First-principles data

HSE06 on r2SCAN geometries predicts that an O atom (neighbours Zn at 1.95 Å (which has 5 O), In at 2.08 Å (5 O), In at 2.10 Å (5 O); 2.4 Å from the defect) at interstitial H (charge -1; as H on metal; nearest metals In at 1.9 Å, In at 2.5 Å, In at 2.5 Å, Zn at 2.5 Å and Ga at 2.7 Å) in amorphous oxide with a metal composition of In:Ga:Zn = 2:1:3 (remark: such values missed their lab check; a learned potential made the glass; usually not the lowest form at this charge) has an oxygen-17 quadrupolar coupling C_Q of 3.03 MHz and a η$_{Q}$ of 0.79.

HSE06 on r2SCAN geometries predicts that an O atom (bonded to 4 In; 3.80 Å from the defect) at an O vacancy holding one H (charge -1; as H on metal; the missing O was bonded to 4 In; nearest metals In at 1.9 Å, In at 2.1 Å, In at 2.4 Å, In at 2.9 Å and Ga at 3.5 Å) in amorphous oxide with a metal composition of In:Ga:Zn = 3:2:1 (remark: such values missed their lab check; a learned potential made the glass; it may ionize in a larger cell; metals trap two of the electrons, and in HSE06 such forms are almost never as stable as charge +1) has an oxygen-17 quadrupolar coupling C_Q of 3.50 MHz.

r2SCAN gives an O atom (bonded to 3 In and 1 Ga; 3.14 Å from the defect) at an O vacancy holding two H (charge +2; as one H on metal and a hydroxyl; the missing O was bonded to 2 Ga; nearest metals Ga at 1.8 Å, Ga at 2.0 Å, Ga at 2.7 Å, In at 3.3 Å and In at 3.5 Å) in amorphous In-Ga mixed oxide with a molar In-to-Ga ratio of 1:2 (remark: such values missed their lab check; a learned potential made the glass) an oxygen-17 quadrupolar coupling C_Q of 1.39 MHz and a η$_{Q}$ of 0.88.

LAK on r2SCAN geometries predicts that an O atom (bonded to 1 In and 2 Ga; 3.67 Å from the defect) at an O vacancy holding one H (charge -1; as H on metal; the missing O was bonded to 1 In and 2 Ga; nearest metals In at 1.8 Å, Ga at 1.8 Å, Ga at 2.4 Å, Zn at 2.8 Å and In at 2.9 Å) in amorphous oxide with a metal composition of In:Ga:Zn = 2:3:1 (remark: such values missed their lab check; a learned potential made the glass; metals trap two of the electrons, and in HSE06 such forms are almost never as stable as charge +1) has an oxygen-17 quadrupolar coupling C_Q of 3.92 MHz.

r2SCAN gives an O atom (bonded to 2 In and 1 Ga; 3.70 Å from the defect) at an O vacancy holding one H (charge +1; as H on metal; the missing O was bonded to 1 In, 1 Ga and 1 Zn; nearest metals Ga at 1.7 Å, In at 2.3 Å, Zn at 2.4 Å, In at 3.3 Å and Zn at 3.3 Å) in amorphous oxide with a metal composition of In:Ga:Zn = 2:1:2 (remark: such values missed their lab check; a learned potential made the glass) an oxygen-17 quadrupolar coupling C_Q of 5.10 MHz and a η$_{Q}$ of 0.23.

LAK on r2SCAN geometries predicts that an O atom (bonded to 4 In; 3.07 Å from the defect) at an O vacancy holding one H (charge +1; as H on metal; the missing O was bonded to 2 In, 1 Ga and 1 Zn; nearest metals Ga at 1.8 Å, Zn at 2.3 Å, In at 2.6 Å, In at 2.9 Å and In at 3.1 Å) in amorphous oxide with a metal composition of In:Ga:Zn = 3:1:1 (remark: such values missed their lab check; a learned potential made the glass) has an oxygen-17 quadrupolar coupling C_Q of 2.27 MHz.

r2SCAN predicts that an O atom (bonded to 2 Ga and 1 Zn; 2.78 Å from the defect) at an O vacancy holding one H (charge +1; as H on metal; the missing O was bonded to 2 Ga and 2 Zn; nearest metals Ga at 1.7 Å, Ga at 2.2 Å, Zn at 2.5 Å, Zn at 2.5 Å and Zn at 2.9 Å) in amorphous Ga-Zn mixed oxide with a molar Ga-to-Zn ratio of 2:1 (remark: such values missed their lab check; a learned potential made the glass) has an oxygen-17 quadrupolar coupling C_Q of 6.41 MHz and a η$_{Q}$ of 0.56.

r2SCAN gives an O atom (bonded to 3 Ga; to 4 Ga without the defect; 3.79 Å from the defect) at an O vacancy holding one H (charge +1; as H on metal; the missing O was bonded to 3 Ga; nearest metals Ga at 1.8 Å, Ga at 2.0 Å, Ga at 2.1 Å, Ga at 3.1 Å and Ga at 3.6 Å) in amorphous In-Ga mixed oxide with a molar In-to-Ga ratio of 1:5 (remark: such values missed their lab check; a learned potential made the glass) an oxygen-17 quadrupolar coupling C_Q of 5.25 MHz and a η$_{Q}$ of 0.12.

HSE06 on r2SCAN geometries predicts that an O atom (bonded to 4 Zn at 1.90 to 2.05 Å) in amorphous oxide with a metal composition of In:Ga:Zn = 5:1:6 (no defects, quench #6) (remark: such values missed their lab check; a learned potential made the glass; the sign means little, as η is near 1) has an oxygen-17 quadrupolar coupling C_Q of 3.14 MHz.

r2SCAN predicts that an O atom (bonded to 2 In and 2 Zn at 2.02 to 2.16 Å) in amorphous In-Zn mixed oxide with a molar In-to-Zn ratio of 5:1 (no defects, quench #7) (remark: such values missed their lab check; a learned potential made the glass) has an oxygen-17 quadrupolar coupling C_Q of 4.34 MHz and a η$_{Q}$ of 0.56.

r2SCAN gives an O atom (bonded to 3 Zn; 3.49 Å from the defect) at interstitial H (charge -1; as a hydroxyl; nearest metals Zn at 2.3 Å, Zn at 2.5 Å, Zn at 2.5 Å, Zn at 2.6 Å and Ga at 2.9 Å) in amorphous oxide with a metal composition of In:Ga:Zn = 1:1:4 (remark: such values missed their lab check; a learned potential made the glass; it may ionize in a larger cell; metals trap two of the electrons, and in HSE06 such forms are almost never as stable as charge +1; includes a lasting rearrangement of the glass) an oxygen-17 quadrupolar coupling C_Q of 5.02 MHz and a η$_{Q}$ of 0.49.

HSE06 on r2SCAN geometries gives an O atom (bonded to 1 In, 1 Ga and 2 Zn; 3.56 Å from the defect) at interstitial H (charge +1; as a hydroxyl; nearest metals Ga at 2.4 Å, Ga at 2.5 Å, Zn at 2.8 Å, In at 3.4 Å and Zn at 3.5 Å) in amorphous oxide with a metal composition of In:Ga:Zn = 1:3:6 (remark: such values missed their lab check; a learned potential made the glass; the sign means little, as η is near 1) an oxygen-17 quadrupolar coupling C_Q of 3.35 MHz.

r2SCAN predicts that an O atom (bonded to 2 In and 1 Ga; 3.99 Å from the defect) at interstitial H (charge -1; as H on metal; nearest metals In at 1.9 Å, Ga at 1.9 Å, Zn at 2.0 Å, Ga at 3.1 Å and Ga at 3.3 Å) in amorphous oxide with a metal composition of In:Ga:Zn = 1:3:2 (remark: such values missed their lab check; a learned potential made the glass; usually not the lowest form at this charge) has an oxygen-17 quadrupolar coupling C_Q of 5.84 MHz and a η$_{Q}$ of 0.17.

LAK on r2SCAN geometries gives an O atom (bonded to 1 In and 2 Ga; 3.43 Å from the defect) at an O vacancy holding one H (charge +1; as H on metal; the missing O was bonded to 1 In and 2 Ga; nearest metals In at 1.6 Å, Ga at 1.9 Å, Ga at 3.2 Å, In at 3.2 Å and Ga at 3.3 Å) in amorphous In-Ga mixed oxide with a molar In-to-Ga ratio of 2:1 (remark: such values missed their lab check; a learned potential made the glass; includes a lasting rearrangement of the glass) an oxygen-17 quadrupolar coupling C_Q of 4.64 MHz.

HSE06 on r2SCAN geometries predicts that an O atom (bonded to 1 In, 1 Ga and 1 Zn; 3.95 Å from the defect) at an O vacancy (charge +2; the missing O was bonded to 1 In, 1 Ga and 1 Zn; nearest metals Zn at 1.9 Å, In at 2.2 Å, Zn at 2.5 Å, Ga at 3.1 Å and Zn at 3.4 Å) in amorphous InGaZnO$_{4}$ quenched at 270 K/ps (remark: such values missed their lab check; a learned potential made the glass; includes a lasting rearrangement of the glass) has an oxygen-17 quadrupolar coupling C_Q of 5.36 MHz.

HSE06 on r2SCAN geometries gives an O atom (bonded to 1 In and 3 Zn; 3.56 Å from the defect) at an O vacancy holding one H (charge +1; as H on metal; the missing O was bonded to 2 In and 2 Zn; nearest metals Zn at 2.0 Å, Zn at 2.0 Å, In at 2.2 Å, In at 2.9 Å and Zn at 3.2 Å) in amorphous In-Zn mixed oxide with a molar In-to-Zn ratio of 1:5 (remark: such values missed their lab check; a learned potential made the glass) an oxygen-17 quadrupolar coupling C_Q of 1.47 MHz.

r2SCAN predicts that an O atom (bonded to 3 In; 2.45 Å from the defect) at interstitial H (charge -1; as a hydroxyl; nearest metals In at 2.6 Å, In at 2.7 Å, In at 3.2 Å, In at 3.2 Å and In at 3.4 Å) in amorphous In-Zn mixed oxide with a molar In-to-Zn ratio of 1:1 (remark: such values missed their lab check; a learned potential made the glass; it may ionize in a larger cell; metals trap two of the electrons, and in HSE06 such forms are almost never as stable as charge +1) has an oxygen-17 quadrupolar coupling C_Q of -3.31 MHz and a η$_{Q}$ of 0.63.

HSE06 on r2SCAN geometries predicts that an O atom (bonded to 1 In and 3 Zn; 2.90 Å from the defect) at an O vacancy holding one H (charge +1; as H on metal; the missing O was bonded to 1 In and 3 Zn; nearest metals Zn at 2.0 Å, Zn at 2.1 Å, In at 2.4 Å, Zn at 2.8 Å and Zn at 3.4 Å) in amorphous In-Zn oxide (In:Zn = 1:3) (remark: such values missed their lab check; a learned potential made the glass) has an oxygen-17 quadrupolar coupling C_Q of 0.78 MHz.

r2SCAN gives an O atom (bonded to 3 Ga at 1.84 to 1.96 Å) (the higher in coupling of 2 such) in Ga$_{2}$O$_{3}$ in the amorphous state (no defects, quench #6) (remark: such values missed their lab check; a learned potential made the glass) an oxygen-17 quadrupolar coupling C_Q of 5.98 MHz and a η$_{Q}$ of 0.32.

HSE06 on r2SCAN geometries gives an O atom (bonded to 2 Ga and 1 Zn; 2.88 Å from the defect) at an O vacancy holding two H (charge +2; as one H on metal and a hydroxyl; the missing O was bonded to 4 Zn; nearest metals Zn at 1.8 Å, Zn at 1.9 Å, Zn at 2.1 Å, Zn at 2.4 Å and Zn at 3.4 Å) in amorphous Ga-Zn oxide (Ga:Zn = 1:2) (remark: such values missed their lab check; a learned potential made the glass) an oxygen-17 quadrupolar coupling C_Q of 5.68 MHz.

LAK on r2SCAN geometries gives an O atom (bonded to 3 Ga; 3.02 Å from the defect) at an O vacancy holding one H (charge +1; as H on metal; the missing O was bonded to 2 Ga and 1 Zn; nearest metals Ga at 1.6 Å, Zn at 2.3 Å, Ga at 2.8 Å, Ga at 2.8 Å and Ga at 3.2 Å) in amorphous Ga-Zn mixed oxide with a molar Ga-to-Zn ratio of 5:1 (remark: such values missed their lab check; a learned potential made the glass) an oxygen-17 quadrupolar coupling C_Q of 5.99 MHz.

HSE06 on r2SCAN geometries predicts that an O atom (bonded to 2 In and 2 Zn; 3.63 Å from the defect) at an O vacancy (charge +2; the missing O was bonded to 1 In and 3 Zn; nearest metals Zn at 1.9 Å, Zn at 2.3 Å, In at 2.3 Å, Zn at 2.6 Å and Zn at 2.9 Å) in amorphous In-Zn mixed oxide with a molar In-to-Zn ratio of 1:2 (remark: such values missed their lab check; a learned potential made the glass; the sign means little, as η is near 1) has an oxygen-17 quadrupolar coupling C_Q of 0.70 MHz.

HSE06 on r2SCAN geometries predicts that an O atom (bonded to 1 In and 2 Zn; 3.63 Å from the defect) at an O vacancy holding two H (charge +2; as one H on metal and a hydroxyl; the missing O was bonded to 1 In, 1 Ga and 1 Zn; nearest metals Ga at 2.1 Å, Zn at 2.2 Å, In at 2.7 Å, Ga at 2.8 Å and Zn at 3.1 Å) in amorphous oxide with a metal composition of In:Ga:Zn = 1:4:1 (remark: such values missed their lab check; a learned potential made the glass) has an oxygen-17 quadrupolar coupling C_Q of 5.73 MHz.

LAK on r2SCAN geometries predicts that an O atom (bonded to 1 In and 2 Ga; to 2 In and 2 Ga without the defect; 1.93 Å from the defect) at an O vacancy (charge +2; the missing O was bonded to 2 In and 1 Ga; nearest metals In at 2.0 Å, Ga at 2.1 Å, In at 2.7 Å, Zn at 3.1 Å and Ga at 3.1 Å) in amorphous oxide with a metal composition of In:Ga:Zn = 4:1:1 (remark: such values missed their lab check; a learned potential made the glass; the sign means little, as η is near 1) has an oxygen-17 quadrupolar coupling C_Q of -3.72 MHz.